First-principles data

We ran DFT (r2SCAN) on NaClF₄ (No. 140) and found that its density is 2.82 g/cm3, its E_compound − E_competing phases is -55 meV per atom and its cohesion energy is 2.47 eV atom⁻¹.